Simulation summary

compound & case & functional & remark & Bader partial charge on the chromium atom [e] & net Bader charge of all ligands [e] & Cr atom outward displacement [angstrom] & smallest bond length linking the chromium atom to the surface [angstrom] & number of remaining Cr–surface bonds \\
\hline
CrF3(01-12) (5-fold-coordinated site) & top Cr atom (originally bonded to 5 F) carrying 1 NMe2 (the surface has 1 F fewer), 1.27 nm² cell & r²SCAN+rVV10 & a ligand is more a radical than an anion; a state may be metastable; another spin state is close in energy; electrons also move or pair; includes a change of distant moments; its electronic state is in doubt & 2.04 & 0.20 & 0.21 & 1.89 & 5 \\